Simulation summary

Within HSE06, SrPt₂Zn₃ (space group No. 191) is found to have a lowest zone-centre optic mode frequency (negative when imaginary) of 80.80 1/cm.
Within vdW-DF-cx, Bi₃InSe₃Te₃ (space group No. 160) is found to have a directionally averaged hole effective mass (harmonic mean) of 0.558 m₀.
CoPd2Ni3As3 (space group Amm2) was studied in r²SCAN, where its heat of formation equals -0.2 eV atom⁻¹.
Within r²SCAN, V3MoSi2 (space group Cmmm) (on the lattice of Ti3MoSi2) is found to have an electronic density of states near the Fermi level (within about 0.2 eV) of 0.896 states/eV per atom.
Ag₂InAlSeS₃ (space group No. 1) was studied in r²SCAN+D4 (remark: doubtful: it includes the strain energy of another functional's geometry), where its heat of formation equals -0.7 eV atom⁻¹.
Within PBEsol, In3AlNAs3 (space group Cm) is found to have a heat of formation of -0.1 eV atom⁻¹.
Within HISS+SOC, W₃SiGe₅ (space group No. 5) is found to have a calculated E_g of 0.0 eV.
Within SevenNet-l3i5 (machine-learned potential), potassium hexafluoroplatinate(V) (space group No. 148) is found to have a heat of formation of -1.8 eV atom⁻¹.
Within SevenNet-l3i5+D3(BJ) (machine-learned potential), Mo₂SSe₂Te (space group No. 6) (+2% biaxial strain parallel to (001)) (remark: without LO-TO splitting) is found to have a top zone-centre optical mode of 358 1/cm.
LiZrRhSn (space group No. 216) was studied in PBEsol, where its lowest zone-centre optic mode frequency (negative when imaginary) equals 172.0 1/cm, its mean high-frequency relative permittivity equals 17.94, its direction-averaged n(0) equals 4.236 and its birefringence (n_e − n_o) equals 0.000.
NaAgTe (space group No. 129) was studied in r²SCAN, where its directionally averaged hole effective mass (harmonic mean) equals 0.288 m₀.
InGaN₂ (space group No. 160) (under an applied pressure of 16 GPa) was studied in PBEsol on HSE06 bands+SOC, where its isotropically averaged electron mobility μ_e at 300 K equals 1870 cm²/(V s), its basal-plane component of the electron mobility tensor at 300 K equals 1696 cm²/(V s), its c-axis electron mobility μ_n (300 K) equals 2219 cm²/(V s), its Tr(μ_h)/3 at T = 300 K equals 85.20 cm²/(V s), its basal-plane hole mobility at 300 K equals 109.3 cm²/(V s) and its μ_h,c (300 K) equals 36.96 cm²/(V s).
KCuS (space group Cmcm) was studied in N12 (remark: doubtful: it includes the strain energy of another functional's geometry), where its heat of formation equals -0.7 eV atom⁻¹.
Within PBEsol, Rb₂H₂S (space group No. 15) is found to have a lowest zone-centre optic mode frequency (negative when imaginary) of -116.5 1/cm, a mean high-frequency relative permittivity of 3.489 and a direction-averaged n(0) of 1.868.
Within r²SCAN, BaCuInSi₂ (space group No. 119) (cell parameters taken from BaCuAlSi₂) (remark: without LO-TO splitting) is found to have a top zone-centre optical mode of 424 1/cm.
Y₂RuFeZn (space group No. 44) was studied in PBEsol, where its net magnetic moment μ equals 0.3 μB per atom.